Calculated properties

Within r2SCAN, Sr2C3ON4(CO3) [P1] is found to have a V/N of 12.4 Å³ per atom. Within r²SCAN+rVV10, sulfur trioxide [Ama2] is found to have a magnetization M of 0.00 Bohr magnetons per atom. VSbO₃ [Pnma] was studied in r²SCAN+U, where its density ρ equals 6.21 g/cm3 and its energy above the convex hull of competing phases equals 173 meV per atom. Bi₂GeTe₄ [R3̄m] was studied in PBEsol, where its ΔHf equals -0.18 eV atom⁻¹. When it is measured, the formation enthalpy is -114 kJ/mol, or -0.169 eV/atom.